Simulation summary

Within r2SCAN+rVV10, wurtzite AlN with Li on 8.33% of the cation sites and P on 8.33% of the cation sites (stress-free, one quasi-random Al40Li4P4N48 cell) is found to have a mean Bader charge of Al of 2.50 e, a mean Bader charge of Li of 0.87 e, a mean Bader charge of P of 3.43 e and a mean Bader charge of N of -2.44 e.
gaseous ScF (name: scandium monofluoride) was studied in ωB97M-V without VV10//ωB97X-D3(BJ) (remark: not checked against measurements; spin-contaminated), where its mean static electronic polarizability equals 13.6 Å³.
Chlorine at an interstitial site in ZrAl₃ (space group I4/mmm, No. 139) (D0_23 structure) was studied in DFT-PBEsol (remark: not checked against measurements; a host atom left its site as it relaxed), where its formation energy relative to that of Cl's most stable site (extreme Al-rich limit, where a native defect costs no energy) equals 3.08 eV, its formation energy relative to that of Cl's most stable site (extreme Zr-rich limit, where a native defect costs no energy) equals 1.89 eV and its formation energy relative to that of Cl's most stable site (chemical potentials midway between their two extremes) equals 1.78 eV.
Within transition-state theory on rev-vdW-DF2//r2SCAN+rVV10, H2O adsorbed on a full inhibitor layer of bis(dimethylamino)dimethylsilane (bound by SiMe2(NMe2)2 + H* → SiC4H12N* + C2H7N; 2.1 per nm²) on a-SiO₂ with an OH site density of 4.1 sites/nm² (cell footprint 1.45 nm²) (remark: r2SCAN+rVV10 missed its lab check on layers' densities and losses; one patch of a glass that a learned potential made; the slab has a lower form) is found to have a Arrhenius activation energy of molecular desorption (250 °C) of 0.56 eV, a log10 of the rate constant of molecular desorption in s⁻¹ (150 °C) of 10.3, a log10 of the rate constant of molecular desorption in s⁻¹ (250 °C) of 11.6, a log10 of the rate constant of molecular desorption in s⁻¹ (350 °C) of 12.5 and a log10 of the rate constant of molecular desorption in s⁻¹ (450 °C) of 13.1.
Within harmonic transition-state theory on optB88-vdW//rev-vdW-DF2, the reaction Ru(EtCp)(dmpd)* + H* → Ru(dmpd)* + EtCpH* on Ru(0001) (EtCpH: 1-ethylcyclopentadiene, dmpd: 2,4-dimethylpentadienyl) (remark: the same calculation in rev-vdW-DF2 missed its lab check on barriers; the path may rise further; only an estimate, as no saddle converged) is found to have a log10 of the backward rate constant in s⁻¹ (300 °C, per site at unit coverages) of -9.6.
Within ωB97M-V/SMD//B3LYP-D4, the aqueous cleavage of the Si-Si bond of Si(SiH3)2(OH)-SiH3 (a cluster model of silicon) by water (helped by HF) (3 further explicit waters, etchant at 1 mol/L, associative path) (remark: this method missed its lab check; the change with temperature is unreliable) is found to have a Gibbs energy barrier at 80 °C (largest rise from the reactants or any minimum reached first) of 136.9 kJ/mol and a log10 of the Eyring rate per bond in s⁻¹ (80 °C, 1 mol/L of etchant) of -7.4.
Al₂SrH₂ (space group P3̄m1, No. 164) (structure optimized with r2SCAN) was studied in r2SCAN + spin-orbit coupling, where its ballistic conductance per area (across the (0001) plane) equals 0.0483 ×10¹⁵ S/m², its ballistic conductance per area (across the (10-10) plane) equals 0.0592 ×10¹⁵ S/m², its ballistic conductance per area (across the (11-20) plane) equals 0.0590 ×10¹⁵ S/m² and its ballistic conductance per area (across the (10-11) plane) equals 0.0553 ×10¹⁵ S/m².
Within r2SCAN+rVV10, the reaction SiH3CH3(g) → SiH3* + CH3* (dissociative adsorption) at two bonded surface atoms (bare Ge and bare Ge) on otherwise H-terminated Ge(110) (cell cross-section 1.36 nm² parallel to the surface) (remark: this method missed its lab check on barriers) is found to have an activation barrier (from the adsorbed state) of 1.62 eV, a transition-state energy (relative to the separated reactants) of 1.21 eV, a reverse barrier of 2.71 eV and an overall barrier (largest rise from any state to a later one) of 1.62 eV.
Within hybrid DFT (HSE06), an O atom (bonded to 4 Hf at 2.05 to 2.27 Å; 2.6 Å from the defect's centre; 4.4 Å into the amorphous HfO2 from the interface) at an O vacancy (charge 0; 4.2 Å into the amorphous HfO2 from the interface) in a stack of HfO2 on Si(001) (remark: one small model of the interface) is found to have an intrinsic-atomic-orbital (IAO) charge of O (ground state) of -0.74 e.
Substitutional Nb solute on the Al site at a coherent (111) twin boundary in Al (space group Fm3̄m, No. 225) (relative to the bulk site) was studied in r2SCAN (VASP) (remark: not checked against measurements; the reference site may not be converged), where its site energy (0.0 Å from the fault's middle, in hexagonal stacking) equals -0.066 eV, its site energy (2.3 Å from the fault's middle, in cubic stacking) equals 0.105 eV, its site energy (4.6 Å from the fault's middle, in cubic stacking) equals 0.072 eV and its site energy (6.9 Å from the fault's middle, in cubic stacking) equals 0.078 eV.
substitutional In at a site 2.3 Å below the Pd(111) surface was studied in RPBE on rescaled rev-vdW-DF2 geometries (remark: the same calculation in rev-vdW-DF2 missed its lab check on pure metals), where its substitution energy (In taken from gaseous InH3 minus 3/2 H2, Pd returned to solid Pd) equals -3.74 eV and its segregation energy (from the like site 4.5 Å deep, negative if this site is favored) equals -0.15 eV.
Within r2SCAN+rVV10, wz-AlN:Mg,Zr with 16.7% Mg and 16.7% Zr as percentages of all cation sites ((0001) film, -1% biaxial strain, one Al₃₂Mg₈Zr₈N₄₈ SQS) (remark: the same calculation in HSE06 missed its lab check) is found to have a calculated band gap (counting any defect levels) of 2.4 eV.
Zr-doped rocksalt Al₀.₇₅Sc₀.₂₅N with Zr on 12.5% of cation sites and charge-compensating cation vacancies on 4.17% (zero pressure, one Al₂₈Sc₁₂Zr₆N₄₈ SQS) was studied in r2SCAN+rVV10 (remark: the same calculation in HSE06 missed its lab check), where its calculated band gap (counting any defect levels) equals 0.8 eV.
Si migration by the interstitial mechanism in wurtzite AlN (space group P63mc) (path: the lowest for long-range travel within one plane, charge 0) was studied in hybrid DFT (HSE06) (remark: not checked against measurements), where its migration barrier equals 0.62 eV.
Within r2SCAN-D4//ωB97X-D3(BJ), the gas-phase dissociation MnCl(CO)3 → Mn(CO)3 + Cl (remark: not checked against measurements) is found to have a bond dissociation energy at 0 K of 4.36 eV.
Within r2SCAN ΔSCF on r2SCAN+rVV10 geometries, a surface O atom (bonded to H and Al, and to Sn of the adsorbate; donating 2 H bonds to O; 0.4 Å above the adsorbate-free surface's top heavy atom) beside intact adsorbed SnBr4 on hydroxyl-terminated α-Al₂O₃(0001) at a bridging OH coverage of 15.3 nm⁻² (adsorbed at a surface density of 0.73 × 10¹⁴ per cm²) (remark: its lab check passed, but had no case like this; a bond of the surface opens) is found to have a core-level O 1s binding energy (from the vacuum level of the adsorbate-free surface, calibrated to one measured line) of 536.42 eV, a core-level O 1s binding-energy shift (relative to the substrate's own line) of 2.18 eV, an initial-state part of the O 1s shift (relative to the substrate's own line) of 2.36 eV and a final-state (screening) part of the O 1s shift (relative to the substrate's own line) of -0.18 eV.
tetragonal (P42/nmc) HfO2 with Ba on 3.12% of the cation sites and compensating vacancies on 1.56% of the O sites (clamped to the polar phase's (111) plane at -1% biaxial strain, in its own lowest orientation, one quasi-random Hf31BaO63 cell) was studied in DFT (LDA) (remark: not checked against measurements; the tetragonal cell is distorted, and is tetragonal only on average), where its shortest edge of the pseudocubic cell equals 5.032 Å, its middle edge of the pseudocubic cell equals 5.037 Å and its longest edge of the pseudocubic cell equals 5.056 Å.
a free-standing (110) film of 3 cation layers cut from rutile (P42/mnm) TiO2 (bare) was studied in LDA on r2SCAN+rVV10 geometries (remark: not checked against measurements), where its surface energy (mean of both faces) equals 1.1 J/m2 and its magnitude of the difference between its faces' vacuum levels equals 0.00 eV.
a substrate-free ZrO₂ film 5 cation layers thick, cut parallel to the (011) plane of the non-polar Pbcn crystal (hkl relative to a 5.0 Å × 5.6 Å × 5.2 Å cell, unpassivated) was studied in r2SCAN on r2SCAN+rVV10 geometries (remark: not checked against measurements; the Pbcn crystal isn't quite a minimum; it may have no barrier to the lower form; only metastable), where its surface energy (mean of both faces) equals 1.7 J/m2, its energy relative to the bulk monoclinic (P21/c) phase equals 949.7 meV per cation and its magnitude of the difference between its faces' vacuum levels equals 0.00 eV.
The recoil ejection of Cl from the surface of (100) silicon substrate, originally bare with buckled dimers in a p(2×2) pattern, that has taken up 5.1 × 10¹⁴ Cl atoms cm⁻² (chlorine at the very top of the slab, attached through 1 Cl–Si bond, recoiling perpendicularly outward, 0 K, 1.18 nm² cell) was studied in DFT (r2SCAN), where its length of its Cl-Si bond to the surface (before the kick) equals 2.06 Å and its Bader charge of the kicked Cl (before the kick) equals -0.74 e.
the gas-phase dissociative ionization e⁻ + V(NMe2)2 → V(NMe2)⁺ + NMe2 + 2 e⁻ was studied in B2GP-PLYP-D3(BJ)//ωB97X-D3(BJ) (remark: not checked against measurements), where its thermochemical threshold energy at 0 K equals 9.33 eV.
Within r2SCAN + spin-orbit coupling, AgTi₂ (space group I4/mmm, No. 139) (structure optimized with r2SCAN) is found to have a mean Fermi velocity of 4.67 ×10⁵ m/s.
Within harmonic transition-state theory on optB88-vdW//rev-vdW-DF2, the decomposition of surface-bound SiH₂F₂ to surface-bound SiH₂F and fluorine adatom on Mo(321) (remark: the same calculation in rev-vdW-DF2 missed its lab check on barriers; it probably has a faster way to split; further bonds break past the saddle) is found to have a log10 of the forward rate constant in s⁻¹ (200 °C) of 8.4, a log10 of the forward rate constant in s⁻¹ (300 °C) of 9.1, a log10 of the forward rate constant in s⁻¹ (400 °C) of 9.6, a log10 of the backward rate constant in s⁻¹ (300 °C, per site at unit coverages) of 0.1 and a log10 of the reaction probability per collision from the gas (300 °C) of 0.0.
Within DFT-PBEsol, fcc Ir Σ7 (321)[1̄11] symmetrical tilt boundary containing O (0.83 nm² per solute atom) (remark: only its sign in r2SCAN was checked against measurements) is found to have a Rice-Wang change in the work of separation per solute atom (negative if embrittling) (solute at its most stable site on either fracture surface) of -3.38 eV.